DFT results

crystal; case; functional; remark; result
(101) surface of α-cristobalite SiO2 with 4.9 Q³ silanols/nm²; "band of the skeletal bend at Hf bonded to three N and two O (mixed with the skeletal bend at N bonded to two C and Hf; torsion of CH3 bonded to N; one mode per cell) at the reacting site after the step O-H* + Hf(NEtMe)4 → O-Hf(NEtMe)3* + HNEtMe, in-plane cell area of 1.6 nm²"; rev-vdW-DF2; "not checked against measurements; the product may have lower forms; less sure, as it couples to atoms that were held"; IR intensity per cell with the field normal to the surface 4.4 km/mol
baddeleyite-type HfO2; Tc atom occupying a Hf lattice site, most stable configuration of each charge state; HSE06 hybrid DFT; "the supercell may bias an open shell's anisotropy; not checked against measurements"; "ε(+1/0) − E_VBM at ΔV/V = -1.5% (hydrostatic) 2.011 eV; ε(+1/0) − E_VBM at ΔV/V = +1.5% (hydrostatic) 1.837 eV; ε(+1/0) − E_VBM at -2% biaxial (001) strain 2.031 eV; ε(+1/0) − E_VBM at +2% biaxial (001) strain 1.881 eV; (+1/0) charge transition level above the VBM at -1% strain under uniaxial stress along [100] 1.973 eV; (+1/0) charge transition level above the VBM at +1% strain under uniaxial stress along [100] 1.859 eV"
molybdenum interstitial in amorphous Ru37Ta37N26; geometry-optimized from the largest cavities, site average; RPBE on r²SCAN geometries; "the same calculation in r2SCAN missed its lab check; a learned potential made the glass; single hops understate the barrier to diffusion"; "min Em (single hop) 1.16 eV; solution energy at the transition state of the lowest-barrier hop (bulk Mo reference) 2.36 eV"
In0.5Ga0.5P(110) surface without adsorbates; "reaction PH3(g) → PH2* + H* (dissociative adsorption; PH2 goes to the Ga atom and H to the P atom) at two bonded surface atoms (bare Ga and bare P), A = 1.36 nm² per surface cell"; transition-state theory on r²SCAN+rVV10; "this method missed its lab check on barriers; one random arrangement of the alloy"; "log rate (base 10, s⁻¹ per free site) with the gas at 1 Torr as the initial state, at 400 °C -0.4; log rate (base 10, s⁻¹ per free site) with the gas at 1 Torr as the initial state, at 550 °C 0.2; log rate (base 10, s⁻¹ per free site) with the gas at 1 Torr as the initial state, at 700 °C 0.6; log10 k (s⁻¹) for barrier crossing from the adsorbed state, 400 °C 4.1; log10 k (s⁻¹) for barrier crossing from the adsorbed state, 550 °C 5.6; log10 k (s⁻¹) for barrier crossing from the adsorbed state, 700 °C 6.6"
surface reaction cyclo[C(CHCH)CHCHCHCH](ads) → cyclo[C(CHC)CHCHCHCH](ads) + H(ads) on Ir(111); -; rev-vdW-DF2; this method missed its lab check; barrier height from the adsorbed reactant to the transition state 0.56 eV
interfacial Si dangling bond (O₂Si back-bonds) at the Si(001)/SiO2 interface, structural model 2; 0.9 Å into the amorphous SiO2 from interface 1, total charge 0, reaction: Si-H → bare Si + H on a nearby anion; RPBE; "one path at one site in one model; a route with other bond changes is lower; the same calculation in HSE06 missed its lab check"; "forward energy barrier 3.27 eV; backward barrier 0.94 eV"
polar orthorhombic (Pca21) ZrO2 with Sc on 6.25% of the cation sites and compensating vacancies on 1.56% of the O sites; clamped to the polar phase's (001) plane at +1% biaxial strain, in its own lowest orientation, one quasi-random Zr30Sc2O63 cell; DFT-LDA; not checked against measurements; energy above the polar Pca2_1 film -4.8 meV per formula unit
the gas-phase reaction Hf(OtBu)4 + NH3 → Hf(NH2)(OtBu)3 + tBuOH; -; ωB97M(2)//PBE0-D3(BJ); not checked against measurements; ΔH_rxn at 298 K 81.0 kJ mol⁻¹
a parallel bilayer of H-MoTe2 in AbA AbA stacking; under a vertical pressure of 8 GPa, sites lettered from the bottom, anions in capitals; optB86b-vdW; "not checked against measurements; sensitive to the choice of valence shells"; "relative stacking enthalpy (AbA BcB set to zero) 460.41 meV per unit cell; spacing of the atomic planes bounding the van der Waals gap 3.538 Å"
MnP-type NiSi(010) with one adsorbed Ru atom per cell; 114 Å² surface cell; r²SCAN + Boltzmann transport; this method missed its lab check on pure metals; "degree of diffuse electron scattering, 1 - p (0 when purely specular) 0.730; Δρ·d per surface, thick-film limit, averaged over current directions 15.84 μΩ cm nm; one surface's contribution to (ρ − ρ0)d in a thick film with current along [100] 11.71 μΩ cm nm; one surface's contribution to (ρ − ρ0)d in a thick film with current along [001] 19.96 μΩ cm nm; per-defect diffuse scattering cross section 38.4 Å²; resistivity-thickness product increment from surface defects, per unit areal density (1 nm⁻²), referenced to the clean surface 8.33 μΩ cm nm"
C2H6(ads) → 2 CH3(ads) on CoSi2(111) with Si termination; -; harmonic transition-state theory on rev-vdW-DF2; "this method missed its lab check on barriers; only an estimate, as no saddle converged"; "log10 k_fwd (s⁻¹) at 200 °C -11.5; log10 k_fwd (s⁻¹) at 300 °C -7.3; log10 k_fwd (s⁻¹) at 400 °C -4.3; log10(k_rev/s⁻¹) at 300 °C, per site at unit coverages -8.7; log10 of the reactive sticking coefficient at 300 °C -19.5"
gas-phase reaction [ZnF2]2 → 2 ZnF2; -; r²SCAN-D4//PBE0-D3(BJ); not checked against measurements; dissociation enthalpy at 298 K 124.9 kJ mol⁻¹